When double perovskite CrFeLa2O6 (No. 14) is calculated with r²SCAN+U, the calculated band gap E_g is 2.01 eV. When TiScSr3O6 (No. 167) is calculated with DFT (r2SCAN), the calculated band gap E_g is 0.57 eV. When Ga4CrGe (No. 87) is calculated with DFT (r2SCAN), the calculated band gap E_g is 0.00 eV. When Ta2ZrGe3 (No. 57) is calculated with DFT (r2SCAN), the calculated band gap E_g is 0.00 eV. We ran DFT (r2SCAN) on NbAlMg2O6 (No. 33) and found that its calculated band gap E_g is 4.32 eV. We ran r²SCANh on MgAgLiSiS4 (No. 7) and found that its calculated band gap E_g is 3.85 eV. We ran hybrid DFT (HSE06) on Mn2Ba2OSe2F2 (No. 139) and found that its calculated band gap E_g is 2.66 eV. We ran GW (G₀W₀@r²SCAN) on In6Ba6Li6NHOF36 (No. 1) (start: r²SCAN) and found that its calculated band gap E_g is 5.95 eV. We ran DFT (r2SCAN) on TiFeRhSn (F-43m) and found that its calculated band gap E_g is 0.00 eV. When NbO(SeO3)F (P21/c) is calculated with r²SCAN+rVV10, the calculated band gap E_g is 3.65 eV. We ran DFT (r2SCAN) on Ga2ZnSiO6 (No. 14) and found that its calculated band gap E_g is 3.38 eV. When FeCoNiCuSr2N4 (No. 139) is calculated with DFT (r2SCAN), the calculated band gap E_g is 0.00 eV.